First-principles data

the reaction CH2C(O)CHC* + O* → CHC(O)CHC* + OH* on Mo(110); r²SCAN+rVV10//rev-vdW-DF2 (remark: not checked against measurements); reaction energy (each species adsorbed separately) 1.17 eV